Computed values

The (112̄0) face of MgCd₃Te₄ (space group R3m, rhombohedral) (6.9 Å slab) was studied in DFT-LDA, where its IP equals 5.45 eV.

The (010) surface of ZnGeN2 (space group P21/c) (15.9 Å film) was studied in DFT (PBEsol), where its surface energy γ equals 1.41 J/m^2.

Within DFT-LDA, AgInI₂ (space group I4/mcm, tetragonal) is found to have a directional harmonic mean hole mass ⟨1/mh*⟩⁻¹ of 0.353 mₑ.

The (112̄0) face of BeZrB (space group P6̄m2, hexagonal) (5.1 Å slab) was studied in r2SCAN meta-GGA, where its vacuum work function equals 3.91 eV.